Computed values

1. CuAlTe1.792Se0.208 [I-42d], random alloy: HSE06 gaps to the conduction edge at other points (near k = (0.06, 0, 1)) 2.31 eV, gaps to the conduction edge at other points (zone-boundary point k = (0.5, 0.5, 0)) 2.38 eV
2. ZB InP, Ni-on-In substitution, in the growth that favours it most: r2SCAN+rVV10 with HSE06 band edges formation energy with Fermi level at valence band top (charge 0) 2.05 eV, formation energy with Fermi level at valence band top (charge -1) 2.60 eV, formation energy with Fermi level at valence band top (charge -2) 4.04 eV, formation energy with Fermi level at valence band top (charge -3) 6.00 eV